Computed values

Crystal  System  Method  Remark  Result
Ru(CH3CH)Cp(CO)2 adsorbed on Ru(10-11)  -  rev-vdW-DF2  some starts fell apart, so it may be short-lived  net adsorbate charge (Bader partitioning of the electron density) -0.94 e; adsorbate-induced work function change, one adsorbate per 1.59 nm² -0.40 eV; top harmonic vibrational frequency of the adsorbed species 3105 cm^-1
Mo(C6H6)2 adsorbed on Mo(110), with half a layer of O in threefold hollows (2×1)  coverage 0.89 per nm², intact  r2SCAN+rVV10  at best metastable, as a reacted form is lower in r2SCAN+rVV10  Bader net charge on the adsorbed molecule or its fragments 0.47 e; adsorption-induced work function change -2.17 eV; modulus of the adsorbate's Hirshfeld-projected spin magnetic moment 0.51 Bohr magnetons